First-principles data

Within r2SCAN+U, NbVO4 (space group I41/a) is found to have a mean electron mass of 2.00 m_e.